Q: What does LDA give for CoMgRuSi (F-43m) (same cell size and shape as MgRuRhSi)?
A: The density of electronic states g(E) within roughly 0.2 eV on either side of the Fermi level is 0.662 states/eV per atom, the mean magnitude of the group velocity on the Fermi surface is 3.962 10⁵ m/s and the largest on-site spin moment is 0.000 μB.

Task: estimate the r²SCAN result for HfS4W (P-6m2).
Answer: density of electronic states g(E) within roughly 0.2 eV on either side of the Fermi level 0.191 states/eV per atom